Simulation summary

When La₂Cd₆SiGe [Amm2, #38] is calculated with HISS, the computed band gap is 0.00 eV. When ZnGeIn₂O₅ [P3m1, #156] is calculated with rev-vdW-DF2, the computed band gap is 0.42 eV.